DFT results

Task: estimate the DFT-r2SCAN result for LiSn2I5 (C2, no. 5).
Answer: volume 40.1 Å³ per atom

Task: estimate the MACE-MPA-0 (machine-learned potential) result for SrPdP (P-6m2, no. 187).
Answer: volume 22.2 Å³ per atom